{"formula": "cubic SrF2", "sg": "Fm-3m", "xc": "r2SCAN", "computed band-gap energy [eV]": 7.7}